PBEsol gives PtFeSi₂ (P4/mmm) a formation energy per atom of -0.34 eV per atom.
PET-MAD-S 1.6 (machine-learned potential) predicts that Ca4RuIrRh2N4 (Fmmm) has a formation energy per atom of -0.71 eV per atom.
rev-vdW-DF2 gives Ge₃P₄ (Fd3̄m) a formation energy per atom of 0.24 eV per atom.
PBEsol gives Ba2LiAgP2 (C2/m) a formation energy per atom of -0.87 eV per atom.
HSE06 predicts that Al₅Nb₃ (Fmm2) has a formation energy per atom of -0.22 eV per atom.
MACE-MPA-0 (machine-learned potential) predicts that Pt₃Ba (R3̄m) has a formation energy per atom of -0.62 eV per atom.
r2SCAN gives Ni₂MnMgC (P4/mmm) (remark: not the ground state; doubtful) a formation energy per atom of -0.09 eV per atom.
optPBE-vdW predicts that Pt2CuIn (Cmmm) has a formation energy per atom of -0.28 eV per atom.
r2SCAN+D3(BJ) predicts that AuPS₂ (Pm) has a formation energy per atom of -0.21 eV per atom.
r2SCAN+SOC predicts that Pt₃Nb₅ (Cmmm) has a formation energy per atom of -0.50 eV per atom.
optB88-vdW gives Hf2Ti2Se5S3 (P1) (remark: doubtful: it includes the strain energy of another functional's geometry) a formation energy per atom of -1.40 eV per atom.
optB86b-vdW gives CaHAs (Pnma) a formation energy per atom of -0.71 eV per atom.